## Sc3OsRuAu (I4/mmm)
vdW-DF2 results
remark: doubtful: it includes the strain energy of another functional's geometry
ΔE_mix vs. P4/mmm Sc3Ru2Au and P4/mmm Sc3Os2Au: -2.908 meV atom⁻¹